ordered HfPtSe₃.₅S₀.₅, 2D form / GGA-PBEsol / energy of mixing from HfPtSe4 and HfPtS4 as such sheets 4.792 meV/atom